DFT results

crystal  symmetry  case  method  remark  result
reaction Ir(C2H4)2(acac)* → Ir(C2H4)2* + acac* on Ir(211) precovered with 4.4 Al per nm²  -  1.82 nm² cell, acac: acetylacetonate  RPBE//rev-vdW-DF2  the barrier may be far too high, as the path may not begin at the reactant's lowest pose; no saddle was found on the path; the clean surface's value is doubtful  ΔE_max of the proposed path (covered − clean surface, gas-phase reference) -0.04 eV
AuAl2  Fm-3m, No. 225  Be on the Al site, rich limits set by the pure elements or spontaneous vacancies, ignoring other compounds  r2SCAN  not checked against measurements  solution energy of Be under Au-rich conditions, relative to bulk Be 0.31 eV; solution energy of Be under Al-rich conditions, relative to bulk Be 1.03 eV
isolated slab of 6 cation layers cleaved from bulk rutile TiO2 (P42/mnm) along the (100) plane  -  2×2 cell, with 1 × (O replaced by 2 Cl) on each face per 54 Å² cell  one-shot HSE06 on r2SCAN+rVV10 orbitals and geometries  not checked against measurements  surface energy γ (mean of both faces, relative to the crystal and free HCl and H2O at 0 K) 0.60 J m⁻²; reaction energy relative to the bare film per O replaced by 2 Cl, consuming HCl and releasing H2O (negative if favorable) -0.506 eV; IP − IP_bare (each from the bulk valence band edge and averaged over both faces) 0.37 eV
GeS2 (amorphous)  -  reaction S-S + H2O → S-OH + H-S of one molecule with one S-S bond, at one 2.05 Å bond picked for a low product, with the attacked S bonded to 2 S, and the leaving S to 1 S and 1 Ge at an angle of 98° to the bond, with the molecule beside it, before it reacts  r2SCAN+rVV10  a learned potential made the glass  Bader charge on S at the site of attack 0.02 e; Bader effective charge of the departing S atom -0.34 e; Bader charge of the molecule-derived O -1.26 e; transferred-H Bader charge 0.62 e
the aqueous cleavage of the Hf-O bond of Hf(OSiH3)2(OH)-OSiH3 (a cluster model of a silicate of Hf) by HCl  -  3 further explicit waters, etchant at 1 mol/L, its parts already together, a path on which the metal first binds the new group  r2SCAN-D4/SMD//B3LYP-D4  this method missed its lab check; the change with temperature is unreliable; the metal has fewer neighbors than in many solids, so may react far more easily than its film; the metal may hold too few waters; ωB97M-V's barriers on metals are below measured ones; forms with a further bridge, which can be much lower, were left out  lg(k/s⁻¹) per bond from Eyring theory at 80 °C and c(preassociated etchant) = 1 mol/L 2.1
bare Mo(110) surface  -  band of the bend of CH bonded to two C and Mo (mixed with the bend of CH bonded to two C and two Mo; the 3rd highest in wavenumber of 6 such; 2 modes per cell) at the reacting site after the step aniline → NHPh* + H* (aniline dissociates at a bond to H), 1.1 nm² cell  PBEsol  such values missed their lab check in r2SCAN+rVV10; the product may have lower forms  intensity-weighted average harmonic wavenumber 1039 cm-1
In-Ga-Zn oxide (amorphous, 1:1:2 metal atomic ratio)  -  Zn atom (with a share of the trapped electrons; neighbours O at 2.03, 2.04 and 2.04 Å; nearest metal In at 2.77 Å; 2.45 Å from the defect) at interstitial H (charge -1; as a hydroxyl; nearest metals Zn at 2.4 Å, Zn at 2.4 Å, Zn at 2.5 Å, Zn at 2.8 Å and In at 2.9 Å)  r2SCAN ΔSCF  not checked against measurements; a learned potential made the glass; it may ionize in a larger cell; metals trap two of the electrons, and in HSE06 such forms are almost never as stable as charge +1; includes a lasting rearrangement of the glass; without the cell's charged background, about 0.2 eV higher per unit of positive charge  ΔE_B(Zn 2p) with respect to the pristine-film Zn average -0.31 eV
reaction Co(tmeda)* + O* → Co(CH3N(CH3)CH2CHN(CH3)CH3)* + OH* on Co(0001)  -  tmeda: tetramethylethylenediamine  optB88-vdW//rev-vdW-DF2  this method puts whole depositions too far uphill  ΔE of reaction with adsorbates at infinite separation 0.79 eV
a-GaZnO (Ga:Zn = 1:1)  -  O atom (bonded to 2 Ga and 2 Zn at 1.90 to 2.00 Å), defect-free, quenched sample 4  HSE06 on r2SCAN geometries  such values missed their lab check; a learned potential made the glass  C_Q (e²qQ/h) of ¹⁷O 1.68 MHz
short-circuited W(110)/wurtzite Al0.67Sc0.33N(0001)/W(110) capacitor  -  8 cation planes thick, ordered alloy with zigzag chains of the rarer cation, bcc W strained to fit the film, abrupt single-domain model, with 1 N added for each outermost cation at its top interface, polarized toward the top interface  r2SCAN+rVV10  the same calculation in HSE06 missed its lab check  Schottky barrier for electrons Φ_Bn (P away from the contact) 1.02 eV; electron barrier height for polarization directed toward the interface 1.93 eV; p-type Schottky barrier with polarisation pointing away from the interface 2.37 eV; hole barrier Φ_h at the interface with positive bound polarization charge 1.46 eV
Ho-doped monoclinic ZrO2 (P21/c) with Ho on 6.25% of cation sites and charge-compensating vacancies on 1.56% of O sites  -  stress-free, one quasi-random Zr30Ho2O63 cell  r2SCAN  -  mean static k value at fixed strain 19.7; minimum principal value of the static relative permittivity tensor at fixed strain 16.7; intermediate principal value of the clamped static dielectric tensor 20.3; maximum principal value of the clamped static dielectric tensor (constant strain) 22.0
O adsorbed on clean InP(110), coverage 16.3 nm⁻²  -  removal of one surface atom as PO(g), 1.47 nm² cell  HSE06//r2SCAN+rVV10  not checked against measurements; a rebuilt layer, which a real surface needn't reach; an upper bound  E_removal (easiest site found, any ligands from the surface) 5.88 eV
TaSi2  P6222, No. 180  one extra Sb atom, having taken the site of one Si, which it pushed off  r2SCAN  -  local magnetic moment on Sb 0 Bohr magnetons; trace of the relaxation volume tensor 26.9 Å³; shortest Sb-Si interatomic distance 2.69 Å; shortest Sb-Ta interatomic distance 2.69 Å
m-HfO2  -  S–Ba complex (S_O–Ba_Hf), charge +1, spin 1/2, on the O site with 3 Hf at a mean 2.08 Å, about C1 symmetry, nucleus: S with 2 O at 1.66 to 2.02 Å, 3 Hf at 2.48 to 3.21 Å and 1 Ba at 2.84 Å, part of the defect and with the most spin  HSE06  this charge is never the stable one  spin density integrated over the atom's Voronoi cell 0.501 electrons; spin-up minus spin-down s occupation in the atom's PAW sphere 0.045 electrons; integrated p spin density inside the atomic PAW sphere 0.306 electrons; integrated d spin density inside the atomic PAW sphere 0.011 electrons
HfO2/SiO2 on Si0.75Ge0.25(001) strained to Si  -  Si atom (bonded to 3 Si at 2.31 to 2.33 Å and 1 Ge at 2.37 Å; 4.0 Å from the defect's centre; 6.0 Å into the Si0.75Ge0.25 from the Si0.75Ge0.25/SiO2 interface at the channel's upper face) at C on Si's site with added H (charge 0; spin moment 1 μB; 3.1 Å into the Si0.75Ge0.25 from the Si0.75Ge0.25/SiO2 interface at the channel's upper face) in a stack  PBEsol ΔSCF on HSE06 geometries  atoms' shifts narrowly missed their lab check; one small model of the interface; the alloy is an ordered stand-in; the frozen core made Si's shifts 12% too large in test molecules  Si 2p ΔBE, initial-state part (with defect minus without, same atom) -0.10 eV; contribution of final-state screening to the silicon 2p XPS shift compared with the same atom without the defect -0.01 eV
Al3Sc  Pm-3m  L12 structure, under a constant hydrostatic pressure of 4 GPa, in tension along [111], other stresses relaxed, stress and strain counted from the hydrostatic state  r2SCAN  -  transverse strain perpendicular to the loading direction and to [1-10] at 1% tensile strain -0.1 %; transverse strain perpendicular to the loading direction and to [1-10] at 2.5% tensile strain -0.4 %; transverse strain perpendicular to the loading direction and to [1-10] at 5% tensile strain -0.7 %; transverse strain perpendicular to the loading direction and to [1-10] at 7.5% tensile strain -1.0 %; transverse strain perpendicular to the loading direction and to [1-10] at 10% tensile strain -1.2 %; transverse strain perpendicular to the loading direction and to [1-10] at 12.5% tensile strain -1.3 %